First-principles data

| Compound | Symmetry | Case | Theory | Remark | Result |
|---|---|---|---|---|---|
| HCl adsorbed on Mo(110) | - | - | rev-vdW-DF2 | this method missed its lab check; some starts fell apart, so it may be short-lived | binding energy to the surface (negative if bound) -0.36 eV |
| amorphous Ga-Zn oxide (Ga:Zn = 1:5) | - | Zn atom (neighbours O at 1.93, 1.93 and 1.99 Å; nearest metal Zn at 2.53 Å; 2.21 Å from the defect) at an O vacancy (charge +1; the missing O was bonded to 5 Zn; nearest metals Zn at 2.2 Å, Zn at 2.2 Å, Zn at 2.3 Å, Zn at 2.4 Å and Zn at 2.7 Å) | HSE06 on r2SCAN geometries | not checked against measurements; a learned potential made the glass; it may ionize in a larger cell; the isotropic part lacks core polarization; this form is never the stable one in HSE06 | contact hyperfine coupling to the Zn-67 nucleus 144 MHz; principal ⁶⁷Zn hyperfine coupling constant of smallest magnitude 133 MHz; intermediate-magnitude principal component of the zinc-67 hyperfine interaction 137 MHz; largest-magnitude principal value of the ⁶⁷Zn hyperfine tensor 162 MHz |
| W_3/α-cristobalite SiO2(101), Cl coverage 4.9 per nm² | - | without surface reaction | GGA-PBEsol | the same calculation in r2SCAN+rVV10 missed its lab check; rests on an intact structure that is metastable against reacting with the surface | energy of the heaped or upright form less the flat-lying form -0.34 eV |
| bulk polar orthorhombic (Pmn21) HfO2 | - | - | one-shot HSE06 on r2SCAN+rVV10 orbitals and geometries | not checked against measurements | energy measured from that of the bulk P21/c monoclinic structure 136.2 meV per cation |
| gas-phase dissociative electron attachment e⁻ + GeH3(OSiMe3) → GeH3⁻ + OSiMe3 | - | - | r2SCAN-D4//ωB97X-D3(BJ) | not checked against measurements | minimum energy thermochemically required for the reaction at 0 K 2.59 eV |
| a-Al2O3/a-In3GaZn2O8 interface with a nearby oxygen vacancy | - | 3.9 Å deep in the a-In3GaZn2O8 layer measured from interface 1, bonded to 1 Ga, 2 In and 1 Zn | r²SCAN | one site in one model; shallow levels aren't counted; the defect moves or rebonds away from this site; a lower structure may be missing | thermodynamically stable charge state for all Fermi levels in the gap of amorphous In3GaZn2O8 2 e |
| bare a-InGaZnO4 | - | etch step COF2(g) → COF (on 1 Ga and 1 O) + F (on 2 Zn) (COF2 breaking its C-F bond), supercell cross-section 1.16 nm² | r2SCAN+rVV10 | one patch of a glass that a learned potential made | HOMO level of the slab before the etch step (E_vac = 0) -7.24 eV; lowest unoccupied orbital energy of the initial slab on the absolute vacuum scale -5.32 eV; Δμ_⊥ per cell (initial surface → adsorbed products, outward positive) -0.06 e Å |
| H-transfer step from adsorbed CH3CO to the Ir(211) surface, CH3CO* → CH2CO* + H* | - | - | optB88-vdW//rev-vdW-DF2 | not checked against measurements | reaction energy with each species adsorbed separately 0.10 eV |
| LuNiB4 | Pbam | r2SCAN structure, axes c < a < b | LAK | - | mean Fermi velocity v_F 4.01 ×10⁵ m/s |
| H-terminated Si(100)-(2×1), one H per dimer atom | - | etch step H2O2(g) → H2O (near the surface, with no covalent bond to it) + O (on the site's own Si and its neighbour Si), with the surface's Si-Si (the named bond) parted (the first reaction of H2O2 near the Si-Si dimer bond of (*Ge)(*Si)(*SiH)SiH; Ge in place of one of the site's Si neighbours), 1.18 nm^2 surface supercell | transition-state theory on HSE06-D3(BJ)//r2SCAN+rVV10 with a ωB97M-V cluster correction | r2SCAN+rVV10 missed its lab check on barriers; another bond may react more easily | log10 of the pseudo-first-order rate constant in s⁻¹ per free site, from the gas at 1 Torr and 25 °C -17.0; log10 of the pseudo-first-order rate constant in s⁻¹ per free site, from the gas at 1 Torr and 250 °C -8.6; log10 of the pseudo-first-order rate constant in s⁻¹ per free site, from the gas at 1 Torr and 600 °C -3.9; log10 of the rate coefficient in s⁻¹ for crossing the activation barrier from the adsorbed state, 25 °C -10.2; log10 of the rate coefficient in s⁻¹ for crossing the activation barrier from the adsorbed state, 250 °C -0.7 |
| Al3Ni5 | Cmmm | Ni–Al vacancy pair, axes labelled so that a is shorter than b | GGA-PBEsol | the same calculation in r2SCAN missed its lab check on diffusion in compounds; a lower path may exist | migration barrier along c 1.16 eV; Q∥c (formation plus migration), stoichiometric crystal at 300 °C 3.66 eV; c-direction migration barrier E_m (reference: lowest metastable intermediate on the path) 0.94 eV |
| gas-phase reaction CH3NHCH2CH2N(CH3)CH3 → CH3N(CH3)CH2CH2NCH2 + H2 | - | - | transition-state theory on ωB97M(2)//PBE0-D3(BJ) with Lindemann falloff | the same calculation in ωB97M-V missed its lab check on main-group rates | log10 of the rate coefficient in s⁻¹ at 300 °C with N2 as bath gas at 100 Pa -14.6 |
| La-doped layered hexagonal Al0.75Sc0.25N (16.7% of cation sites, layers held flat) | - | in-plane cell vectors of the wurtzite phase's (0001) plane scaled by +3% biaxial strain, one special quasi-random Al28Sc12La8N48 cell | HSE06 on r2SCAN+rVV10 geometries | not checked against measurements | energy relative to the wz film 184.3 meV per formula unit |
| bare RuAl(110) surface | - | Cl atom (in Cl3Hf; bonded to Hf; Cl-Hf 2.33 Å) of reacted HfCl4 (split into Cl3Hf (on Al and Ru) and Cl (on Al and Ru)), surface concentration Γ = 1.00 nm⁻² | r2SCAN on r2SCAN+rVV10 geometries | other products may be lower | Bader effective charge of chlorine in the ground state -0.63 e; Bader charge of Cl with the core hole (hole charge included) 0.04 e; change in adsorbate Bader electron population from the ground state to the core-hole state (overestimates electron transfer) 0.65 |
| FE o-phase HfO2 (Pca2_1) containing substitutional Al (12.5% of cations, filling adjacent bc cation planes in turn) and compensating O vacancies (3.12% of O sites) | - | σ = 0, Hf28Al4O62 supercell | HSE | the polar phase is strongly distorted | average clamped static dielectric constant 24.0; ε_aa(0) at fixed strain, a being the long axis 17.4; ε_b at fixed strain (static) 26.1; clamped static relative permittivity along the polar axis c 28.4 |
| gas-phase reaction WCl5 + SiH(OSiH3)3 → WHCl4 + SiCl(OSiH3)3 | - | second reactant: a molecular model of a hydride; surface modeled: silica | ωB97M-V//ωB97X-D3(BJ) | not checked against measurements; strong spin-orbit coupling is left out | doublet TS enthalpy relative to isolated reactants (T = 298 K) 34.4 kJ mol⁻¹ |